Ba3Fe2O5Br2 in I213
functional: r²SCAN+U
bulk over shear modulus: 2.89
longitudinal sound speed: 4.48 km/s
transverse sound speed: 2.18 km/s
mean sound speed: 2.45 km/s
Debye temperature: 262 K
minimum lattice thermal conductivity: 0.64 W/(m K)

Zr4Bi3 in I-43d
functional: r2SCAN meta-GGA
electrons per atom (filled shells, Zr 4d): 3.2
band centre from the Fermi level (filled shells, Zr 4d): -1.96 eV
electrons per atom (filled shells, Bi 6s): 1.6
band centre from the Fermi level (filled shells, Bi 6s): -11.78 eV
electrons per atom (filled shells, Bi 6p): 3.6
band centre from the Fermi level (filled shells, Bi 6p): -3.50 eV

Y2GeCl2 in R-3m
functional: r²SCAN+rVV10 shifted to the HSE06 gap
refractive index at 589 nm (across c): 2.04
refractive index at 589 nm (along c): 3.21

AcCrOTe2 in C2/m
functional: r2SCAN meta-GGA
formation energy: -1.85 eV per atom

C12H12N4NiO4 in Fddd
functional: r²SCAN+rVV10 shifted to the HSE06 gap
refractive index at long wavelengths: 1.73
electronic permittivity: 2.99
refractive index at 589 nm: 1.77
birefringence at long wavelengths: 0.209
birefringence at 589 nm: 0.239
Abbe number: 24

K2Zn3RuF12 in R-3m
functional: HSE06 hybrid DFT
calculated band gap: 2.59 eV

ZnV3O8 in P21/m
functional: HSE06 hybrid DFT
sizes of the largest moments within atomic spheres (V): 0.68 μB

MnRh5Ga4 in P4/mmm
functional: r2SCAN meta-GGA
absorption of a small sphere in water (400 to 700 nm): 15 μm²/μm³
absorption of a small sphere in water (700 to 1350 nm): 5.7 μm²/μm³

Na2MgSiO4 in Pna2_1
functional: r2SCAN meta-GGA
shear modulus: 35.0 GPa
Young's modulus: 91.5 GPa
Poisson ratio: 0.31
density: 2.67 g/cm³
hydrostatic bulk modulus: 75.9 GPa
universal anisotropy index: 1.0

CsTlZnF4 in P2_1/m
functional: r2SCAN meta-GGA
mean Bader charge (Cs): 0.93 e
mean Bader charge (Tl): 0.85 e
mean Bader charge (Zn): 1.42 e
mean Bader charge (F): -0.80 e

Ra2ScTaO6 in Fm-3m
functional: r2SCAN meta-GGA
electron effective mass: 0.71 electron masses

Li3Nd2YSe6 in C2/m
functional: HSE06 hybrid DFT
remark: 4f levels left out
calculated band gap: 2.21 eV